DFT results

[PBE+U] CaCr2O8Si2 (#165): theoretical band gap on the k-point mesh, which may exceed the true gap (0 if below 0.1 eV) = 2.20 eV
[LDA] HfSe4Zr, freestanding sheet, in the HfZrS4 lattice: electronic DOS in a window of about ±0.2 eV centered on the Fermi energy = 0.139 states/eV per atom
[LDA] GeO6Si2 (#5), under uniaxial strain of +2.4% in the [001] direction, other dimensions fixed: effective mass of electrons = 0.60 m₀
[HSEsol] Ge2S3Se, sheet (remark: doubtful: the step to a band edge, which was taken from another method's bands, may not hold here): theoretical E_g^dir = 0.933 eV